DFT results

At the PBE0@PBE level, monoclinic MgAl₄SnN₆ (Cm, no. 8) shows a computed VBM–CBM gap of 4.38 eV.

According to LAK, monoclinic SnGeSiS₆ (Cc, no. 9) (-1% biaxial strain in the (001) plane) has a computed VBM–CBM gap of 2.46 eV.

At the PBE level, tetragonal BaCaHf₂O₆ (P4/mmm, no. 123) shows a computed VBM–CBM gap of 3.66 eV.

At the PBE level, trigonal Al₃P₂As (P3m1, no. 156) shows a computed VBM–CBM gap of 1.39 eV.

According to revPBE, trigonal Cd₂SSe (P3m1, no. 156) (+1.5% uniaxial strain along [0001]) has a computed VBM–CBM gap of 0.88 eV.

According to LDA, rhombohedral Cu₂PF (R-3m, no. 166) (at 4 GPa) has a computed VBM–CBM gap of 0.00 eV.

Measurements on GaS (phase not stated) find a band gap of 2.5 eV (indirect, bulk). According to PBEsol+D3(BJ), hexagonal gallium(II) sulfide (P6₃/mmc, no. 194) (started as NiAs type) has a computed VBM–CBM gap of 0.00 eV.

At the PBE level, NaBiO2 (C2/c) (+1.5% uniaxial strain along [001]) shows a computed VBM–CBM gap of 1.13 eV.